compound  space group  method  cell volume per atom [Å3/atom]
BaIrH$_{7}$  No. 44  DFT (r2SCAN)  12.0
AlRuReO$_{6}$  No. 102  DFT (r2SCAN)  9.9
CdNiTc2O6  R3  r²SCAN+U  11.1
Ba$_{2}$Cd(BO$_{3}$)$_{2}$  No. 12  DFT (r2SCAN)  13.7